First-principles data

| formula | symmetry | case | method | electron effective mass [m_e] | measured |
|---|---|---|---|---|---|
| phosphorus | R3̄m | external pressure of 6 GPa | r2SCAN+D3(BJ) | 0.21 | P (black phosphorus, Cmce) at ambient pressure: electron mass 0.362 m_e (single crystal, cyclotron mass, field perpendicular to ab plane, 1.3-3.2 meV, cyclotron resonance) |
| Al₃As₂BP₂ | Cmm2 | - | r²SCAN | 0.23 | - |